First-principles data

r2SCAN predicts that triclinic ordered Cd₀.₅Hg₀.₅C₂N₂Se₁.₅S₀.₅ (space group P1) has an E_f of 0.18 eV atom⁻¹.
PBEsol+D3(BJ) predicts that orthorhombic ordered Mg₀.₅Cd₀.₅As₂ (space group F222) (1:1 superlattice) (remark: doubtful: it includes the strain energy of another functional's geometry) has an E_f of -0.09 eV atom⁻¹.
r2SCAN gives tetragonal Hf-Fe-Rh compound Hf₃FeRh₂ (space group P4/mmm) a unit cell dimension a of 3.223 Å, a unit-cell parameter c of 9.683 Å, a calculated density of 13.16 g/cm^3 and an average nearest-neighbor distance of 2.764 Å.
HSE06 gives tetragonal strontium zinc tungsten oxide (SrZnW₂O₈) (space group I-4) a computed bandgap energy of 4.19 eV.